crystal & space group & case & theory & density of states within about 0.4 eV of the Fermi level [states/eV per atom] \\
\hline
SrPd$_{2}$Zn & C2/m, monoclinic & neutral zinc vacancy (V$_\text{Zn}$) (site 2 of 2), 36 atoms per supercell & r2SCAN+SOC & 0.331 \\